First-principles data

[r²SCAN shifted to the HSE06 gap] SnGeO3 [R-3]: onset of direct absorption at 1 per μm = 3.53 eV, calculated onset above band gap = 0.73 eV, onset of direct absorption at 10 per μm = 4.39 eV, direct absorption at 589 nm = 0.00 per μm, efficiency of an ideal solar cell 0.5 μm thick by direct absorption = 1.1 %